Calculated properties

Q: What does LAK on r2SCAN geometries give for a Zn atom (bonded to 4 O at 1.86 to 2.04 Å) in amorphous phase of In-Ga-Zn-O with 4:1:1 cation stoichiometry (quenched structure 6, no defects) (remark: such values missed their lab check; a learned potential made the glass)?
A: The electric quadrupole interaction constant C_Q(⁶⁷Zn) is -26.3 MHz.

Task: estimate the rev-vdW-DF2//r2SCAN+rVV10 result for the reaction MoOCl4 → MoOCl3* + Cl* (dissociative adsorption) on clean Al(111) (1.10 nm² surface cell) (remark: not checked against measurements).
Answer: adsorption energy prior to reaction, negative for binding -3.21 eV